orthorhombic TiVW2N2 [Imm2, no. 44] was studied in PET-OMAD-S (machine-learned potential), where its E_form equals -0.74 eV atom⁻¹.
A neutral vacancy on the Lu sublattice in cubic LuPd3 [Pm-3m, no. 221] (32-atom supercell, Pd-rich conditions) was studied in PBE (remark: doubtful: it includes the strain energy of another functional's geometry), where its formation energy E_f equals 1.66 eV.